According to r2SCAN with semicore states, a Ga atom (bonded to 4 O at 1.81 to 1.94 Å) in amorphous oxide of Ga and Zn in the atomic ratio 2:1 (quenched, defect-free, sample ID 6) (remark: such values missed their lab check; a learned potential made the glass) has a ⁷¹Ga quadrupolar coupling constant C_Q of 23.4 MHz.